Q: What does r2SCAN give for ScAuAl (P-62m)?
A: The real permittivity ε′ at 633 nm is -1.2 and the absorptive part ε2 of the complex permittivity for 633 nm light is 19.

Q: What does r2SCAN give for Hf2Ni3Ag (P4mm)?
A: The real permittivity ε′ at 633 nm is 9.5 and the absorptive part ε2 of the complex permittivity for 633 nm light is 13.

Task: estimate the r2SCAN result for CaAl2Si2 (P6_3/mmc).
Answer: real permittivity ε′ at 633 nm 18 and absorptive part ε2 of the complex permittivity for 633 nm light 7.4

Q: What does r2SCAN give for TaGa (Cmcm)?
A: The real permittivity ε′ at 633 nm is 3.4 and the absorptive part ε2 of the complex permittivity for 633 nm light is 21.

Task: estimate the r2SCAN result for Cu2PdTe2Se (C2/m).
Answer: real permittivity ε′ at 633 nm -6.7 and absorptive part ε2 of the complex permittivity for 633 nm light 15

Task: estimate the r2SCAN result for Ba5AgGa2 (I4/mcm).
Answer: real permittivity ε′ at 633 nm -7.8 and absorptive part ε2 of the complex permittivity for 633 nm light 9.9

Q: What does r2SCAN give for TiTaIn2 (P4/mmm)?
A: The real permittivity ε′ at 633 nm is 2.4 and the absorptive part ε2 of the complex permittivity for 633 nm light is 18.

Task: estimate the r2SCAN result for MgPdCuAu (Pmmm).
Answer: real permittivity ε′ at 633 nm -13 and absorptive part ε2 of the complex permittivity for 633 nm light 14

Task: estimate the r2SCAN result for Y4Ni3Pt (Pm).
Answer: real permittivity ε′ at 633 nm -2.6 and absorptive part ε2 of the complex permittivity for 633 nm light 20

Q: What does r2SCAN give for CaSc2Ga6 (P6/mmm)?
A: The real permittivity ε′ at 633 nm is 4.5 and the absorptive part ε2 of the complex permittivity for 633 nm light is 26.

Task: estimate the r2SCAN result for La6AgSn (I4/mmm).
Answer: real permittivity ε′ at 633 nm -9.4 and absorptive part ε2 of the complex permittivity for 633 nm light 22

Task: estimate the r2SCAN result for Cu3Zn2Al (Cmmm).
Answer: real permittivity ε′ at 633 nm 1.4 and absorptive part ε2 of the complex permittivity for 633 nm light 12

Task: estimate the r2SCAN result for Y3ZrP4 (Cmmm).
Answer: real permittivity ε′ at 633 nm 9.6 and absorptive part ε2 of the complex permittivity for 633 nm light 8.4

Q: What does r2SCAN give for V6AuAs (Pm-3)?
A: The real permittivity ε′ at 633 nm is 3.3 and the absorptive part ε2 of the complex permittivity for 633 nm light is 33.

Task: estimate the r2SCAN result for Ta2Nb5Al (I4/mmm).
Answer: real permittivity ε′ at 633 nm -14 and absorptive part ε2 of the complex permittivity for 633 nm light 21

Task: estimate the r2SCAN result for YZrAu4Zn2 (P4/mmm).
Answer: real permittivity ε′ at 633 nm -3.8 and absorptive part ε2 of the complex permittivity for 633 nm light 13

Task: estimate the r2SCAN result for SrZn2InAl (I4mm).
Answer: real permittivity ε′ at 633 nm -3.1 and absorptive part ε2 of the complex permittivity for 633 nm light 24

Task: estimate the r2SCAN result for BaPd4F12 (Im-3m).
Answer: real permittivity ε′ at 633 nm 0.31 and absorptive part ε2 of the complex permittivity for 633 nm light 7.5

Task: estimate the r2SCAN result for Mg4BiSbN (Cmcm).
Answer: real permittivity ε′ at 633 nm 6.1 and absorptive part ε2 of the complex permittivity for 633 nm light 2.9

Task: estimate the r2SCAN result for Ba2PdPt3As4 (P-4m2).
Answer: real permittivity ε′ at 633 nm -4.3 and absorptive part ε2 of the complex permittivity for 633 nm light 9.3

Q: What does r2SCAN give for Ca3Pd2Ge4 (C2/m)?
A: The real permittivity ε′ at 633 nm is 0.24 and the absorptive part ε2 of the complex permittivity for 633 nm light is 14.

Task: estimate the r2SCAN result for MgAg3ZnGa (P2_1/m).
Answer: real permittivity ε′ at 633 nm -24 and absorptive part ε2 of the complex permittivity for 633 nm light 16

Q: What does r2SCAN give for Fe15Ni (Pm-3m)?
A: The real permittivity ε′ at 633 nm is -2.0 and the absorptive part ε2 of the complex permittivity for 633 nm light is 19.

Task: estimate the r²SCAN+rVV10 result for InBi4 (C2/m).
Answer: real permittivity ε′ at 633 nm -25 and absorptive part ε2 of the complex permittivity for 633 nm light 20

Q: What does r2SCAN give for SrLa2Zn (P4/mmm)?
A: The real permittivity ε′ at 633 nm is -5.9 and the absorptive part ε2 of the complex permittivity for 633 nm light is 12.

Q: What does r2SCAN give for NiPdAs (P4/nmm)?
A: The real permittivity ε′ at 633 nm is 2.3 and the absorptive part ε2 of the complex permittivity for 633 nm light is 15.

Q: What does r2SCAN give for Ni5AlP2 (Immm)?
A: The real permittivity ε′ at 633 nm is -5.9 and the absorptive part ε2 of the complex permittivity for 633 nm light is 12.

Task: estimate the r2SCAN result for Sc2Ga (P6_3/mmc).
Answer: real permittivity ε′ at 633 nm 0.33 and absorptive part ε2 of the complex permittivity for 633 nm light 17

Q: What does r2SCAN give for Sr2MgCu2Zn (Ibam)?
A: The real permittivity ε′ at 633 nm is -12 and the absorptive part ε2 of the complex permittivity for 633 nm light is 15.

Q: What does r2SCAN give for Mg2Pt4AlSi3 (P-4m2)?
A: The real permittivity ε′ at 633 nm is -4.9 and the absorptive part ε2 of the complex permittivity for 633 nm light is 14.

Task: estimate the r2SCAN result for Pt3Ag3Au (P6_3/m).
Answer: real permittivity ε′ at 633 nm -11 and absorptive part ε2 of the complex permittivity for 633 nm light 18

Q: What does r2SCAN give for La2ScZn3Ga4 (P-4m2)?
A: The real permittivity ε′ at 633 nm is -4.4 and the absorptive part ε2 of the complex permittivity for 633 nm light is 26.